Computed values

Crystal & Space group & Case & Functional & Result \\
\hline
Ti$_4$Ru(11-20) surface & R-3m & 6.6 Å thick film & HSE06 & density of states N(E) averaged over approximately E$_F$ ± 0.2 eV 0.830 states/eV per atom \\
Mn2Ga2Si & P-3m1 & (0001) surface, 10.0 Å film & PBEsol & density of states N(E) averaged over approximately E$_F$ ± 0.2 eV 0.567 states/eV per atom; spin polarization P close to the Fermi level 7.32 %; largest local spin magnetic moment μ$_{spin}$ 2.789 μ_B \\